{"formula": "CrGa", "sg": "No. 141", "xc": "r2SCAN meta-GGA", "remark": "not the ground state", "DOS within ~0.2 eV of EF [states/eV per atom]": 0.337, "spin polarisation near the Fermi level [%]": -14.95, "largest single-site spin moment (m_max) [Bohr magnetons]": 3.459}
{"formula": "ZrTaW2C4", "sg": "No. 12", "case": "under 4.5 GPa pressure", "xc": "DFT (PBEsol)", "DOS within ~0.2 eV of EF [states/eV per atom]": 0.241}
{"formula": "C13H9NSe", "sg": "No. 19", "case": "under 1 GPa pressure", "xc": "rVV10", "minimum optical phonon frequency ω_min at the Γ point (imaginary modes negative) [cm-1]": 24.51}
{"formula": "SrCuGa", "sg": "No. 194", "xc": "vdW-DF-C09", "enthalpy of formation [eV atom⁻¹]": -0.3}
{"formula": "V3Hf3GeSi2", "sg": "P-62m", "xc": "PET-OMat-S (machine-learned potential)", "remark": "without LO-TO splitting", "highest-frequency Γ mode without LO–TO splitting [cm-1]": 369}
{"formula": "Rb4CsH5", "sg": "No. 166", "xc": "r2SCAN meta-GGA", "remark": "doubtful", "hole effective mass (harmonic mean over directions) [m_e]": 0.915}
{"formula": "MoAgCl6", "sg": "No. 148", "case": "under uniaxial strain of +1% in the [1-100] direction", "xc": "HSE06 hybrid DFT", "net magnetic moment μ [μ_B/atom]": 0.1}
{"formula": "Au3In2", "sg": "Fddd", "xc": "rSCAN", "remark": "doubtful: it includes the strain energy of another functional's geometry", "enthalpy of formation [eV atom⁻¹]": -0.1}
{"formula": "RuPd3Ge4", "sg": "No. 6", "xc": "revTPSS", "calculated VBM–CBM gap [eV]": 0.0}
{"formula": "W7Co6", "sg": "No. 166", "case": "-1.2% equibiaxial strain in (10-10)", "xc": "EAM (force field)", "V/N [A^3/atom]": 14}
{"formula": "Ni2Ge2TeSe", "sg": "P21", "xc": "DFT (PBEsol)", "DOS within ~0.4 eV of EF [states/eV per atom]": 0.330}
{"formula": "In4SiC4", "sg": "No. 186", "xc": "TASK", "calculated VBM–CBM gap [eV]": 0.2}